r2SCAN meta-GGA run on MnNiPtAl in I-4m2 finished: elastic stiffness constant C11 = 245 GPa, elastic stiffness constant C12 = 100 GPa, elastic stiffness constant C13 = 170 GPa, elastic stiffness constant C33 = 232 GPa, elastic stiffness constant C44 = 109 GPa, elastic stiffness constant C66 = 88.5 GPa
r2SCAN meta-GGA run on orthorhombic Al6Cu6Y in Immm finished: elastic stiffness constant C44 = 70.9 GPa, elastic stiffness constant C55 = 85.6 GPa, elastic stiffness constant C66 = 80.8 GPa
r2SCAN meta-GGA run on monoclinic BaGeHfO5 in C2/c (remark: elastically unstable) finished: elastic stiffness constant C44 = -22.4 GPa, elastic stiffness constant C55 = 78.4 GPa, elastic stiffness constant C66 = 46.1 GPa, elastic stiffness constant C15 = 49.6 GPa, elastic stiffness constant C25 = 5.5 GPa, elastic stiffness constant C35 = -22.4 GPa
r2SCAN meta-GGA run on tetragonal CoFeRhS4 in P4_122 finished: elastic stiffness constant C11 = 142 GPa, elastic stiffness constant C12 = 57.5 GPa, elastic stiffness constant C13 = 58.7 GPa, elastic stiffness constant C33 = 143 GPa, elastic stiffness constant C44 = 46.1 GPa, elastic stiffness constant C66 = 42.8 GPa